Calculated properties

When tetragonal barium tin ruthenium oxide (Ba3Sn2RuO9) (#123) is calculated with DFT-r2SCAN (remark: the magnetic order is undecided), the total magnetic moment per atom is 0.14 μ_B/atom.

When monoclinic intermetallic CsCa3Ir (#14) is calculated with DFT-r2SCAN, the total magnetic moment per atom is 0.00 μ_B/atom.

We ran r2SCAN+rVV10 on triclinic AlGaAs2O8 (#2) and found that its total magnetic moment per atom is 0.00 μ_B/atom.

When V3Si2O8 (Cmce) is calculated with DFT-HSE06, the total magnetic moment per atom is 0.00 μ_B/atom.

We ran DFT-r2SCAN on ZnIn15O24 (R-3) (remark: the magnetic order is undecided) and found that its total magnetic moment per atom is 0.03 μ_B/atom.

We ran DFT-r2SCAN on orthorhombic Sn22GdSbO48 (#35) (remark: the magnetic order is undecided) and found that its total magnetic moment per atom is 0.10 μ_B/atom.

When cubic platinum silver phosphide (Pt3Ag2P) (#212) is calculated with DFT-PBEsol, the total magnetic moment per atom is 0.00 μ_B/atom.

We ran DFT-HSE06 on rhombohedral dysprosium copper oxide (DyCu31O48) (#146) (remark: 4f moments left out; the magnetic order is undecided) and found that its total magnetic moment per atom is 0.03 μ_B/atom.

When triclinic La6MgO20P4 (#2) is calculated with DFT-HSE06, the total magnetic moment per atom is 0.00 μ_B/atom.

When rhombohedral CdVTa2P2S2 (#166) is calculated with DFT-r2SCAN, the total magnetic moment per atom is 0.00 μ_B/atom.

When tetragonal vanadium dioxide fluoride (#85) is calculated with r2SCAN+rVV10, the total magnetic moment per atom is 0.00 μ_B/atom.

We ran DFT-r2SCAN on tetragonal tantalum tungsten germanide (Ta5W17Ge2) (#99) and found that its total magnetic moment per atom is 0.00 μ_B/atom.

When trigonal silver beryllium aluminum oxide (AgBe2AlO4) (#164) is calculated with DFT-HSE06, the total magnetic moment per atom is 0.00 μ_B/atom.

We ran DFT-r2SCAN on monoclinic Ta2Si3As (#11) and found that its total magnetic moment per atom is 0.00 μ_B/atom.

When PdSb32O47 (P1) is calculated with r2SCANh, the total magnetic moment per atom is 0.00 μ_B/atom.

When monoclinic intermetallic MnPd8Cu2 (#12) is calculated with DFT-r2SCAN, the total magnetic moment per atom is 0.00 μ_B/atom.